Computed values

rev-vdW-DF2 gives the band of the symmetric Ge-H stretch of GeH3 bonded to Si (one mode per cell) at the reacting site after the step GeH4(g) → GeH3* + H* (at the two atoms of one dimer (bare Si and bare Si)) on clean Si0.25Ge0.75(001)-2×1 (2.5 nm² cell) (remark: the product may have lower forms) a ⟨d⟩ of the stretching bonds of 1.545 Å.
r²SCAN+rVV10 gives zinc blende GaN with Ca on 4.17% of the cation sites and Si on 4.17% of the cation sites (stress-free, one quasi-random Ga44Ca2Si2N48 cell) a volume per cation of 22.85 Å^3.
scalar-relativistic PBE0 gives a single gas-phase pair of neutral Ge and Br atoms (lowest electronic state found, classical scattering by the repulsive part of the potential, by centre-of-mass energy) (remark: not checked against measurements) a momentum-transfer cross section at 100 eV of 4.09 Å², a momentum-transfer cross section at 300 eV of 2.50 Å², a momentum-transfer cross section at 1000 eV of 1.39 Å² and a momentum-transfer cross section at 3000 eV of 0.722 Å².
transition-state theory on ωB97M-V//PBE0-D3(BJ) gives the gas-phase reaction Zn(tBu)Cl → ZnHCl + Me2C=CH2 (remark: not checked against measurements) a log10 k_uni (s⁻¹) in the high-pressure limit at 200 °C of -10.8, a log10 k_uni (s⁻¹) in the high-pressure limit at 300 °C of -6.5 and a log10 k_uni (s⁻¹) in the high-pressure limit at 400 °C of -3.5.